Computed values

TeSeBr (space group Cmcm) | r2SCAN+rVV10 | Bader partial charge averaged over Te sites: 0.78 e | Bader partial charge averaged over Se sites: -0.35 e | Bader partial charge averaged over Br sites: -0.43 e
orthorhombic Ta2C (space group Pnma, orthorhombic) | r²SCAN | second-order elastic constant C11: 504 GPa | second-order elastic constant C12: 147 GPa | second-order elastic constant C13: 169 GPa | second-order elastic constant C22: 525 GPa | second-order elastic constant C23: 147 GPa | second-order elastic constant C33: 513 GPa
monoclinic Li2UTi2S6 (space group C2/m, monoclinic) | r²SCAN | magnetic polarization J: 0.22 T | spin polarisation P(EF): 100 %
C12H14ClN3 (space group P-1) | r2SCAN+rVV10 | volume per atom: 9 A^3/atom
tetragonal Ag3Zn12Ga (space group P4/mmm, tetragonal) | r²SCAN | lightness (L*): 94 | CIELAB a*: 2 | CIE b*: 3 | metric chroma C*ab: 3
monoclinic RhGeS3 (space group C2/m, monoclinic) | r2SCAN+rVV10 | electron effective mass parallel to the layers: 0.39 m₀ | density of states effective mass for electrons: 0.88 m₀ | effective density of states at the conduction band edge at 300 K: 2.1e+19 per cm³ | energy difference between the first and second conduction bands: 0.81 eV | effective mass (holes): 0.48 m₀ | in-plane hole mass: 0.36 m₀
tetragonal Ba2SrIn2 (space group P4/mbm, tetragonal) | r²SCAN | 5d-projected local density of states at the Fermi level per eV per barium atom: 0.76 | 4d-projected local density of states at the Fermi level per eV per strontium atom: 0.51 | 5s-projected local density of states at the Fermi level per eV per indium atom: 0.011 | 5p-projected local density of states at the Fermi level per eV per indium atom: 0.96
Rh2AuIn (space group P4/mmm) | r²SCAN | mean Rh Bader volume: 16.1 Å³ | mean Au Bader volume: 17.6 Å³ | mean In Bader volume: 14.2 Å³